First-principles data

crystal	system	method	remark	core-level O 1s binding energy (from the vacuum level of the adsorbate-free surface, calibrated to one measured line) [eV]	core-level O 1s binding-energy shift (relative to the substrate's own line) [eV]
amorphous SiO2 with 4.1 OH groups/nm²	O atom (in a molecule with no bond to the surface; bonded to H and C; accepting an H bond from O, donating an H bond to O) of intact adsorbed BuOH, 0.69 nm⁻² coverage	HSE06 ΔSCF on r2SCAN+rVV10 geometries	its lab check passed, but had no case like this; one small patch, and a learned potential made the glass; the surface is metastable, as it has a lower form	538.45	0.28